Computed values

r2SCAN's bands fitted to HSE06's (with spin-orbit coupling) predicts that HfTeS (C2/m) has a bandgap of the input band structure (HSE06 with spin-orbit coupling, negative if the bands overlap) of 0.42 eV. DFT (r2SCAN) predicts that tetragonal La2P3N7 (P-421m) (temperature: 300) has a largest principal value of the r2SCAN BTE lattice thermal conductivity tensor at 300 K of 15.37 W m⁻¹ K⁻¹, an isotope-pure κph at T = 300 K, averaged over directions (BTE, r2SCAN) of 15.10 W m⁻¹ K⁻¹, a 4ph scattering rate Γ_4ph normalised by the total rate for heat-carrying modes at 300 K (BTE with r2SCAN force constants) of 3.0 %, a phonon mean free path at which the normalized cumulative κL reaches 0.5 (BTE with r2SCAN, T = 300 K) of 141.9 nm, a lattice thermal conductivity along the a axis at 300 K from the Boltzmann transport equation with r2SCAN of 15.37 W m⁻¹ K⁻¹ and a BTE-calculated b-direction phonon thermal conductivity κph at 300 K in r2SCAN of 15.37 W m⁻¹ K⁻¹.